Compound	Space group	Theory	Result
V2Ca2BaO8	R-3, rhombohedral	r²SCAN	mean phonon frequency (Ba) 100 cm-1; mean phonon frequency (Ca) 195 cm-1; mean phonon frequency (V) 421 cm-1; mean phonon frequency (O) 422 cm-1
GaRhY	Pnma, orthorhombic	r²SCAN	vibrational free energy (50 K) 24 meV/atom; vibrational free energy (100 K) 20 meV/atom; vibrational free energy (200 K) -3 meV/atom; vibrational free energy (298 K) -37 meV/atom; vibrational free energy (600 K) -186 meV/atom; vibrational free energy (1000 K) -442 meV/atom